Ta4O5 (space group I41/amd) | r²SCAN | net magnetic moment μ 0.00 μ_B/atom